1. Al$_3$Ga$_2$ScN$_6$ (Cm): HSEsol calculated largest E$_g$ near the Fermi energy 4.422 eV, calculated highest occupied to lowest unoccupied eigenvalue gap 4.422 eV
2. NbMoTe4 (P-6m2), neutral Nb vacancy, 24-atom cell: rev-vdW-DF2 mean density of states in a window of roughly ±0.4 eV centred on E$_F$ 0.376 states/eV per atom
3. zinc-blende indium monophosphide (F$\bar{4}$3m): PBEsol electron effective mass m* 0.05 m_e; vs measured: electron mass = 0.077 m_e (at Γ)
4. GdGa3O6 (R3): MACE-MPA-0+D3(BJ) (machine-learned potential) Debye temperature Θ$_D$ from the average sound velocity 450.2 K
5. ordered Ta$_{0.5}$Nb$_{0.5}$Ru (P2/m), (100)-oriented surface, 4.5 Å film: PBEsol mean density of states in a window of roughly ±0.2 eV centred on E$_F$ 0.828 states/eV per atom
6. CGeSi$_4$ (Imm2), (010)-oriented surface, 5.4 Å film: PBEsol surface formation energy 1.2 J/m²
7. iridium sesquiselenide (Pbcn), (010)-oriented surface, 9.5 Å film: LAK (remark: doubtful: it includes the strain energy of another functional's geometry) surface formation energy 1.0 J/m²
8. alpha-elemental thallium, neutral O$_{i}$, under -1% of biaxial strain in the (0001) plane, 36-atom cell, from the pure elements: PBE formation enthalpy -0.9 eV